## polar o-Hf₀.₅Zr₀.₅O₂ with 6.25% of the cations replaced by La and 1.56% of the O sites left vacant as compensation, (111) film at +3% biaxial strain, one quasi-random Hf15Zr15La2O63 cell
GGA-PBEsol results
remark: not checked against measurements
a-axis lattice parameter: 5.332 angstrom
cell length b: 5.130 angstrom
c: 5.144 angstrom

## intermediate in the aqueous cleavage of the Si-C bond of Si(OSiH3)(OH)2-CH3 (a cluster model of a low-k organosilicate) by HF, 3 further explicit waters, etchant at 1 mol/L, associative path; at this point: adduct
ωB97M-V/SMD//B3LYP-D4 results
Si-C WBO (bond to leaving group): 0.78
IAO charge on the central Si atom: 1.84 e
IAO-derived partial atomic charge on the C being displaced: -0.93 e
Wiberg bond index (WBI) for the new Si-F bond: 0.52